DFT results

We ran r2SCAN meta-GGA on a Σ19(116) grain boundary in Mo (structure 2) and found that its grain-boundary energy γ_GB is 2.21 J/m2, its volume expansion per unit boundary area is 0.138 Å and its GB resistance-area product (RA) is 0.8861 fΩ m².
When a Σ3(111) GB in pure Cu is calculated with r2SCAN (relaxing), the grain-boundary energy γ_GB is 0.0174 J/m2, the volume expansion per unit boundary area is 0.0204 Å and the GB resistance-area product (RA) is 0.02545 fΩ m².
When the Ru(31-40) GB is calculated with r2SCAN meta-GGA, the grain-boundary energy γ_GB is 1.94 J/m2, the volume expansion per unit boundary area is 0.315 Å and the GB resistance-area product (RA) is 0.7137 fΩ m².
We ran PET-MAD (a learned potential) on a Σ19(116) grain boundary in Ir (structure 2) and found that its grain-boundary energy γ_GB is 1.63 J/m2 and its volume expansion per unit boundary area is 0.257 Å.
We ran PET-MAD (a learned potential) on a Σ = 17 (223) boundary in rhodium and found that its grain-boundary energy γ_GB is 1.00 J/m2 and its volume expansion per unit boundary area is 0.193 Å.